Computed values

Crystal, Functional, Remark, ΔH_298K of reaction [kJ/mol]
the gas-phase reaction CH3C(CH2)NC(CH3)NCCH2 → CH3C(CH2)NCCH2 + CH2CNH, CCSD(T)//PBE0-D3(BJ), not checked against measurements, 123.9